{"compound": "Co₄CuFePd₅Pt", "space_group": "Pm, #6", "method": "EAM (force field)", "polycrystalline transverse sound velocity [km/s]": 2.273, "θD from the mean sound velocity [K]": 322.7}
{"compound": "Hg2Zn3Se2STe2", "space_group": "Cm", "method": "PET-OMat-S (machine-learned potential)", "polycrystalline transverse sound velocity [km/s]": 1.775, "θD from the mean sound velocity [K]": 195.2}
{"compound": "Mg3CdSc6Ag2", "space_group": "I4mm", "method": "DFT-r2SCAN", "polycrystalline transverse sound velocity [km/s]": 2.914, "θD from the mean sound velocity [K]": 345.4}
{"compound": "BGa₂P₃", "space_group": "P3m1, #156", "method": "DFT-PBEsol", "polycrystalline transverse sound velocity [km/s]": 4.075, "θD from the mean sound velocity [K]": 521.2}
{"compound": "Ca₂MoN₃", "space_group": "P1̄, #2", "method": "DFT-PBEsol", "polycrystalline transverse sound velocity [km/s]": 3.165, "θD from the mean sound velocity [K]": 430.1}
{"compound": "La₄PtSSeTe", "space_group": "Imma, #74", "method": "PET-MAD-S 1.6 (machine-learned potential)", "polycrystalline transverse sound velocity [km/s]": 2.032, "θD from the mean sound velocity [K]": 219.6}
{"compound": "Cu₃Ga₃Hf₂Ti", "space_group": "Amm2, #38", "method": "PET-OMat-S (machine-learned potential)", "polycrystalline transverse sound velocity [km/s]": 2.574, "θD from the mean sound velocity [K]": 341.2}
{"compound": "As₂Ba₃Cu₂O₂Sr", "space_group": "Pm, #6", "method": "DFT-r2SCAN", "polycrystalline transverse sound velocity [km/s]": 2.318, "θD from the mean sound velocity [K]": 266.9}
{"compound": "S₃Sc₅SeSi", "space_group": "Cm, #8", "method": "DFT-PBEsol", "polycrystalline transverse sound velocity [km/s]": 3.894, "θD from the mean sound velocity [K]": 489.7}
{"compound": "SSc₅Se₃Si", "space_group": "Cm, #8", "method": "DFT-r2SCAN", "polycrystalline transverse sound velocity [km/s]": 3.555, "θD from the mean sound velocity [K]": 432.9}
{"compound": "BaF₆NiSr", "space_group": "P3m1, #156", "method": "DFT-PBEsol", "polycrystalline transverse sound velocity [km/s]": 2.414, "θD from the mean sound velocity [K]": 340.4}
{"compound": "Cd₃SSe₂TeZn", "space_group": "Amm2, #38", "method": "Stillinger-Weber (force field)", "polycrystalline transverse sound velocity [km/s]": 2.299, "θD from the mean sound velocity [K]": 254.4}